Simulation summary

At the DFT-LDA level, N8 Sc7 Y1 (Cmmm, no. 65) shows a formation enthalpy of -2.27 eV atom⁻¹. According to GGA-PBE, Hg3 Se2 Te1 (P3̄m1, no. 164) has a formation enthalpy of -0.03 eV atom⁻¹. At the PET-MAD-S 1.6 (machine-learned potential) level, Al2 As3 Ga1 (P3m1, no. 156) shows a formation enthalpy of -0.56 eV atom⁻¹. At the GGA-PBE level, Fe1 Mn1 Ni4 Pt2 (C2/m, no. 12) shows a formation enthalpy of -0.19 eV atom⁻¹.